DFT results

At the MACE-MPA-0 (machine-learned potential) level, Zr$_6$Ti$_{12}$O (#166) shows a G$_{VRH}$ of 29.52 GPa, a Hill Young's modulus E$_H$ of 81.49 GPa, an elastic constant C$_{11}$ of 154.3 GPa, an elastic constant C$_{12}$ of 111.3 GPa, an elastic constant C$_{13}$ of 79.83 GPa and an elastic constant C$_{33}$ of 169.0 GPa.
According to PBEsol, ordered PbS$_{0.25}$Se$_{0.5}$Te$_{0.25}$ (#160) has a G$_{VRH}$ of 29.70 GPa, a Hill Young's modulus E$_H$ of 74.99 GPa, an elastic constant C$_{11}$ of 90.71 GPa, an elastic constant C$_{12}$ of 26.95 GPa and an elastic constant C$_{13}$ of 41.00 GPa.
At the PET-OMat-S (machine-learned potential) level, Nb$_2$Mo$_2$Co$_3$ (#156) shows a G$_{VRH}$ of 105.6 GPa, a Hill Young's modulus E$_H$ of 270.6 GPa, a largest normal-mode wavenumber at the simulation cell's Brillouin-zone center of 354.0 cm⁻¹, a mixing enthalpy with respect to P6/mmm Mo$_4$Co$_3$ and P6/mmm Nb$_4$Co$_3$ of 8.202 meV/atom, a ν$_H$ of 0.281 and a polycrystalline longitudinal elastic wave velocity v$_l$ of 6.087 km/s.
At the PET-OMAD-S (machine-learned potential) level, Sc$_3$Ru$_2$Ir (#123) shows a G$_{VRH}$ of 60.82 GPa, a Hill Young's modulus E$_H$ of 160.5 GPa, an elastic constant C$_{11}$ of 247.5 GPa, an elastic constant C$_{12}$ of 100.6 GPa, an elastic constant C$_{13}$ of 95.79 GPa and an elastic constant C$_{33}$ of 255.5 GPa.